Calculated properties

- rutile-type ZrO2 (P42/mnm), Bi_Zr, site fraction 1/8: DFT-PBE (remark: doubtful) net spin magnetic moment per cell 0.495 μ_B, highest spin moment of any atom 0.088 μ_B
- ordered Al0.75In0.25N (Pm-3m): PET-MAD-S 1.6 (machine-learned potential) mean atomic volume 10 Å3/atom